Computed values

Ta (Im3̄m), in shear on (112) along [-1-11], other stresses relaxed; DFT-r2SCAN; lowest Christoffel eigenvalue ρv² over all propagation directions at 10.5% shear strain: 28.9 GPa; lowest Christoffel eigenvalue ρv² over all propagation directions at 14% shear strain: 15.1 GPa
gas-phase reaction SiF2(CH3)2 → SiF(CH2)(CH3) + HF; RPBE//PBE0-D3(BJ) (remark: not checked against measurements); ΔHr(T = 298 K): 353.0 kJ mol⁻¹
monoclinic HfO₂(1̄11) hydroxylated to 2.3 bridged and 2.3 terminal OH groups/nm², surface O atom (bonded to Hf, and to Si of the adsorbate; accepting an H bond from O; level with the adsorbate-free surface's top heavy atom) beside the adsorbed product of the step O-H* + SiCl4 → O-SiCl3* + HCl, coverage 0.76 per nm²; PBEsol ΔSCF on r2SCAN+rVV10 geometries (remark: its lab check passed, but had no case like this; the product may have lower forms); BE(O 1s) relative to E_vac of the surface prior to adsorption (single-line experimental calibration): 535.45 eV; binding energy offset of the oxygen 1s photoemission peak from the substrate's own peak: 0.10 eV
TiC (Fm3̄m), Mg_Ti, rich limits set by the pure elements or spontaneous vacancies, ignoring other compounds; RPBE on r2SCAN geometries (remark: not checked against measurements); dissolution energy of Mg from bulk Mg (Ti-rich): 3.22 eV; dissolution energy of Mg from bulk Mg (C-rich): 2.72 eV
Si-substituted h-BN monolayer with an adjacent V_N, Si on the B sublattice, free-standing; r2SCAN+rVV10 + SOC (remark: such values missed their lab check); (+2/+1) charge transition level above the VBM: -1.59 eV; CTL (+2/+1) w.r.t. vacuum: -7.63 eV; (+1/0) charge transition level above the VBM: 0.62 eV; CTL (+1/0) w.r.t. vacuum: -5.42 eV; acceptor ionization energy (0/-1): 4.25 eV; CTL (0/-1) w.r.t. vacuum: -1.79 eV
an isolated pair of neutral B and Ar atoms, lowest electronic state found, the interaction energy over the bare nuclei's repulsion; scalar-relativistic r2SCAN (remark: not checked against measurements); screening function Φ(R = 1.3 Å): 0.00777; screening function Φ(R = 1.4 Å): 0.00567; screening function Φ(R = 1.5 Å): 0.00424; screening function Φ(R = 1.6 Å): 0.00325; screening function Φ(R = 1.8 Å): 0.00198; screening function Φ(R = 2 Å): 0.00121
C (Fd3̄m), S_C, neutral; r2SCAN + T-matrix and Boltzmann transport (remark: this method missed its lab check); defect concentration nd that lowers κL by 10% at 300 K: 9.4e+17 cm⁻³; defect concentration nd that lowers κL by 50% at 300 K: 1.3e+19 cm⁻³
bare amorphous InGaZnO4, F atom (bonded to Ga of the surface; F-surface Ga 1.74 Å) of reacted XeF2 (split into Xe (on Zn) and 2 × F (on Ga)), coverage 0.86 per nm²; PBEsol ΔSCF on r2SCAN+rVV10 geometries (remark: not checked against measurements; one small patch, and a learned potential made the glass; other products may be lower); chemical shift ΔEb of the fluorine 1s binding energy relative to fluorine bonded to xenon in XeF₂ vapour: -1.28 eV
gaseous GaCl2(NMe3)⁺, singlet, cation of: dichloro(trimethylamine)gallium; ωB97X-D3(BJ); energy of zero-point vibrations: 3.471 eV
gas-phase dissociative ionization e⁻ + ZnCl(acac) → Zn(acac) + Cl⁺ + 2 e⁻, acac: acetylacetonato; r2SCAN-D4//ωB97X-D3(BJ) (remark: not checked against measurements); thermodynamic threshold (T = 0 K): 17.59 eV
PtAl2 (Fm-3m), interstitial Al; LAK + defect scattering theory (remark: not checked against measurements); specific residual resistivity (dilute limit): 2.96 μΩ cm per at.%
TiN (Fm3̄m), free-standing [100] nanowire (d = 1.19 nm), 50 atoms per repeat, as Ti25N25; DFT-r2SCAN; average relaxation-induced bond strain with respect to the ideal as-cut geometry: -0.8 %; maximum transverse internuclear separation d_max in the wire: 11.8 angstrom
the aqueous half-reaction [Ti(OH)(H2O)5]³⁺ + H⁺ + e⁻ ⇌ [Ti(H2O)6]³⁺; LC-ωPBE-D3(BJ)/SMD//B3LYP-D4 with no outer waters (remark: the same calculation in ωB97M-V/SMD missed its lab check; the method's mean absolute error on like measurements is 0.44 V); E°_red (vs. SHE): 1.11 V
the gas-phase dissociative electron attachment e⁻ + SnFI → SnF⁻ + I; CCSD(T)//ωB97X-D3(BJ) (remark: not checked against measurements); thermodynamic threshold (T = 0 K): 1.63 eV
the reaction CCHCHCCCHO* → CCHCHCCCO* + H* on Ir(211); rev-vdW-DF2; d(C–H) at the transition state for the bond being cleaved: 1.67 angstrom; absolute value of the transition-state imaginary frequency, frozen slab: 640 cm⁻¹; net Bader charge on the adsorbate in the activated complex: -0.73 e; E_ZPE(TS) − E_ZPE(IS): -0.17 eV
Zr-segregated Cu(111)/Ru(0001) coincidence interface, one solute atom per 0.72 nm², matched at 13:12 surface cells, rotated by 16.1°, Ru strained by -2.7% and -2.7%; DFT-PBEsol (remark: the same calculation in r2SCAN missed its lab check; an idealized interface, with no sites tried inside the Ru; the conductor would break within itself first); Δ(2γ_int) per solute atom in the Rice-Wang model, solute on the Cu fracture surface (negative = embrittling): 0.78 eV